According to r2SCAN, an O atom (bonded to 3 In and 1 Ga; 3.90 Å from the defect) at interstitial H (charge -1; as a hydroxyl; nearest metals Ga at 2.6 Å, In at 2.7 Å, In at 2.7 Å, Zn at 2.8 Å and Zn at 2.8 Å) in amorphous In-Ga-Zn oxide (In:Ga:Zn = 3:1:2) (remark: such values missed their lab check; a learned potential made the glass; metals trap two of the electrons, and in HSE06 such forms are almost never as stable as charge +1; includes a lasting rearrangement of the glass; the sign means little, as η is near 1) has a ¹⁷O quadrupolar coupling constant C_Q of 0.96 MHz and a quadrupole asymmetry parameter η of 0.93.
According to HISS, an O vacancy occupied by a single H atom in amorphous In-Si-Zn-O (In:Si:Zn = 3:1:2) (site mean) (remark: a learned potential made the glass; not checked against measurements) has a lowest activation energy for one-step transfer of H from metal to oxygen forming OH, charge +1 of 1.34 eV and a lowest barrier for a single H hop between metal atoms, charge state +1 of 1.48 eV.
At the HSE06 level, P_Si associated with H near the interface between SiO₂ and Si(001), model 3 (at a depth of 7.7 Å in the Si from interface 1) (remark: one site in one model; the passivant doesn't stay bonded at the defect; its depth differs with its charge; not checked against measurements) shows a hydrogen binding energy at ε_F = ε_VBM(Si), taking interstitial H at a depth of 8.3 Å in Si as the reference (positive when binding is favourable) of -0.30 eV.
According to r2SCAN on HSE06 geometries, aluminum replacing zirconium neighboring tungsten replacing hafnium in ordered Hf₀.₅Zr₀.₅O₂ (Pc, No. 7) (polar orthorhombic phase, Hf and Zr in alternate (001) planes, charge +2, spin 1/2, about C1 symmetry, nucleus: Al with 6 O at 1.92 to 1.99 Å, part of the defect, 1.93 Å from the atom with the most spin) (remark: the isotropic part lacks core polarization) has a ²⁷Al isotropic hyperfine coupling constant of -25.6 MHz and an axial part b of the aluminum-27 hyperfine interaction (A∥ = A_iso + 2b) of 0.78 MHz.
At the LDA level, strontium- and hafnium-codoped wurtzite GaN, with 8.33% and 8.33% of cation sites occupied, respectively (single-domain, fully relaxed Ga₄₀Sr₄Hf₄N₄₈ supercell, one special quasi-random structure) (remark: the same calculation in r2SCAN+rVV10 missed its lab check) shows a piezoelectric tensor component d33 of 5.0 pm/V, a piezoelectric tensor component d31 of -2.4 pm/V, a piezoelectric tensor component d15 of -4.5 pm/V and a substrate-clamped piezoelectric response d33,f along c of 3.25 pm/V.
According to PBEsol, Ru substituting for Si at the (114)[1-10] symmetric tilt grain boundary in C11b WSi2 (one solute atom per 0.82 nm²) (remark: not checked against measurements; the fracture surfaces are metastable) has a solute-induced change in the work of separation per solute atom in the Rice-Wang model, solute staying where cleavage leaves it (negative = embrittling) of 1.24 eV.
According to TASK on r2SCAN geometries, Cd-substituted SiGe (F-43m, 1.56% Cd occupancy on the Si site, 3.7×10²⁰ cm⁻³) (ordered alloy, periodically repeated neutral dopants, lattice constants fixed at the undoped r2SCAN values, no SOC) (remark: not checked against measurements; its carriers are neither clearly free nor bound; the valence band edge is ill-defined) has a theoretical VBM-referenced mean energy of the in-gap impurity band (IB) for minority spin of 0.12 eV, a theoretical bottom of the in-gap minority-spin impurity band, measured from the valence band maximum of -0.04 eV, a theoretical upper limit of the minority-spin band of impurity gap states above the valence-band maximum (VBM) of 0.32 eV, an occupancy of the minority-spin in-gap impurity band of 38 %, an in-gap IB weight on Cd (minority spin, ↓) of 12 % and a combined contribution of the sites adjacent to the Cd dopant to the spin-minority defect band in the gap of 30 %.
According to RPBE, a 6-atom manganese nucleus on the clean ZrN(100) surface (lowest-energy geometry found, no chemical reaction with the support) (remark: the same calculation in r2SCAN+rVV10 missed its lab check; the program warned about an electronic state) has a per-atom dissociation energy of the supported cluster into isolated adatoms of 0.85 eV, an energy cost of splitting off one atom as an isolated adatom of 1.03 eV, a cohesive energy per atom of the adsorbed cluster, including its bonding to the surface, vs. free atoms (positive = bound) of 2.31 eV, a ΔE of fission into supported clusters of size 4 and 2 of 1.96 eV and a ΔE of fission into supported clusters of size 3 and 3 of 2.30 eV.
According to LDA, tetragonal P42/nmc HfO₂ with Al and V substituting 9.38% and 9.38% of the cations, respectively (unstressed, disorder represented by a single Hf₂₆Al₃V₃O₆₄ quasirandom cell) (remark: not checked against measurements; the tetragonal cell is distorted, and is tetragonal only on average) has a shortest lattice parameter of the pseudocubic cell of 4.961 Å, a length of the middle pseudocubic axis of 4.974 Å and a longest pseudocubic lattice parameter of 5.165 Å.
At the PW6B95-D3(BJ)//ωB97X-D3(BJ) level, Ir(C₂H₄)(acac) + CH₃OH → IrH(C₂H₄)(CH₃O)(acac) (gas phase, oxidative addition) (acac: acetylacetonate) (remark: the same calculation in ωB97M-V missed its lab check on transition metals' reaction enthalpies) shows an enthalpy of reaction at 298 K of -109.5 kJ mol⁻¹.
At the DD-RSH-CAM level, lithium in an interstitial position in cubic strontium titanium oxide (remark: a lower state may be missing; this method missed its lab check) shows a highest stable defect charge state of 1 e and a q_min (lowest stable charge state) of 0.00 e.
At the r2SCAN level, interstitial La in amorphous Ti₃₈B₂₅N₃₇ (largest-void insertion with ionic relaxation, mean of the per-site values) (remark: a learned potential made the glass) shows a Bader charge of La at its equilibrium site of 1.73 e, an atomic volume of La at its relaxed site from Bader analysis of 18.5 Å^3, a magnetic moment of La at its equilibrium site of 0 Bohr magnetons and a separation of the lanthanum atom from its closest neighbor in the relaxed state of 2.38 Å.
According to LDA, polar orthorhombic (Pca21) ZrO2 with Eu on 6.25% of the cation sites and compensating vacancies on 1.56% of the O sites (stress-free, one quasi-random Zr30Eu2O63 cell) (remark: not checked against measurements) has a unit-cell parameter a of 5.216 Å, a b-axis length of 5.045 Å and a cell length c of 5.075 Å.
At the r2SCAN level, a Ga atom (bonded to 4 O at 1.80 to 1.90 Å) (the higher in coupling of 2 such) in amorphous oxide of Ga and Zn in the atomic ratio 5:1 (quenched structure 3, no defects) (remark: such values missed their lab check; a learned potential made the glass) shows a ⁷¹Ga quadrupole coupling constant (C_Q) of 17.7 MHz and a quadrupole asymmetry parameter η of 0.61.
At the r2SCAN with half a core hole level, an O atom (neighbours Ga at 1.87 Å (which has 4 O), Zn at 1.88 Å (3 O), In at 2.07 Å (5 O); 3.83 Å from the defect) at an O vacancy (charge 0; the missing O was bonded to 2 In, 1 Ga and 1 Zn; nearest metals In at 1.8 Å, Zn at 1.9 Å, In at 2.3 Å, Zn at 3.2 Å and Ga at 3.2 Å) in amorphous InGaZnO_x (In/Ga/Zn molar ratio 1/3/2) (broadening = 1 eV, energy calibrated to expt. ZnO peak) (remark: such values missed their lab check; a learned potential made the glass; includes a lasting rearrangement of the glass) shows an oxygen K-edge photoabsorption onset (defined by σ reaching 0.25 Mb) of 531.99 eV, a normalized first moment of the O K-edge XAS spectrum over 528–548 eV of 539.17 eV, a photon energy of the 1st of 5 absorption maxima at the oxygen K edge of 533.7 eV, a position of the 2nd of 5 oxygen K-edge absorption peaks of 537.7 eV, an E_peak (O K-edge absorption, peak 3 of 5) of 539.2 eV and an O K-edge XAS peak position (4th of 5 peaks) of 544.0 eV.
At the r2SCAN+rVV10 on rescaled rev-vdW-DF2 geometries level, F diffusion into the stepped Rh(211) surface (1.4 F atoms/nm², from the lowest-energy site within 2.15 Å below the surface to the lowest-energy site at a depth of 2.15–4.3 Å) (remark: not checked against measurements; the slab may have a lower magnetic state; a host atom moved far off its site; the saddle leads to a state with a displaced host atom; not the effective barrier, as the route passes a lower minimum that would trap the atom) shows an E_TS − E_IS without zero-point energy of 1.50 eV.